Within DFT-r2SCAN, MnCo3Si4 in R3 is found to have a volume of 10.8 Å³/atom.

Within r²SCAN+rVV10, CaAg2SiTe4 in I222, orthorhombic is found to have a volume of 29.3 Å³/atom.

Within DFT-r2SCAN, Mn13Ge2 in P-1, triclinic is found to have a mean Bader basin volume (Mn) of 14.1 Å³ and a mean Bader basin volume (Ge) of 19.3 Å³.

ZrPt2Ag in I4/mmm was studied in DFT-r2SCAN, where its plasma frequency equals 4.71 eV, its rms Fermi velocity equals 6.32 ×10⁵ m/s, its resistivity times mean free path equals 14.9 ×10⁻¹⁶ Ω m², its lowest plasma frequency equals 4.27 eV, its highest plasma frequency equals 5.47 eV and its resistivity times mean free path along best axis equals 10.8 ×10⁻¹⁶ Ω m².

VCr2PtN in P4/mmm, tetragonal was studied in DFT-r2SCAN, where its density equals 10 g/cm³.

Within DFT-r2SCAN, CaAgSn2S4 in P2/m, monoclinic is found to have an interband ε2 (3 eV) of 5.0 and an interband ε2 (5 eV) of 12.

Within DFT-r2SCAN, SrRhF5 in C2/c, monoclinic is found to have a computed least direct gap of 1.13 eV.

Within r²SCAN shifted to the HSE06 gap+SOC, TlHgIrCl6 in P312, trigonal is found to have a refractive index at long wavelengths of 2.04, an electronic permittivity of 4.18, a refractive index at 589 nm of 2.14, a birefringence at long wavelengths of 0.068, a birefringence at 589 nm of 0.094 and an onset of direct absorption at 1 per μm of 2.99 eV.

Co3GeSi2 in P6/mmm, hexagonal was studied in DFT-r2SCAN, where its bulk modulus equals 198 GPa.

Within r²SCAN+rVV10, K3Nd(C2O4)3·3H2O in P-1, triclinic is found to have a volume of 11.9 Å³/atom.

KSr2NpCl8 in Pmmm, orthorhombic was studied in r²SCAN+rVV10 shifted to the HSE06 gap, where its onset of direct absorption at 1 per μm equals 4.99 eV, its computed onset above band gap equals 1.19 eV, its onset of direct absorption at 10 per μm equals 5.36 eV, its direct absorption at 589 nm equals 0.00 per μm and its efficiency of an ideal solar cell 0.5 μm thick by direct absorption equals 0.0 %.

Within DFT-HSE06, LaMg2CrN4 in Pmn21 is found to have a computed band gap of 1.68 eV.